optB88-vdW//r2SCAN+rVV10 gives the reaction C2H5O* + H2 → EtOH + H* at a full inhibitor layer of ethanol (bound by EtOH + OH* → C2H5O* + H2O; 3.4 per nm²) on amorphous SiO2 with 4.1 OH/nm² (1.45 nm² cell) (remark: r2SCAN+rVV10 missed its lab check on layers' densities and losses; one patch of a glass that a learned potential made; the slab has a lower form) a reaction energy with the products still adsorbed, referenced to the separated reactants of 0.77 eV, a ΔE, separated reactants → separated products of 1.37 eV and a product desorption energy of 0.60 eV.